Calculated properties

## Co2Fe2GaInTi2 (P-4m2)
DFT-r2SCAN results
reflectance (450 nm): 54 %
reflectance (550 nm): 48 %
reflectance (633 nm): 45 %
reflectance (650 nm): 45 %

## La2Ir3PtSi4 (P-4m2)
DFT-r2SCAN results
reflectance (450 nm): 36 %
reflectance (550 nm): 44 %
reflectance (633 nm): 54 %
reflectance (650 nm): 57 %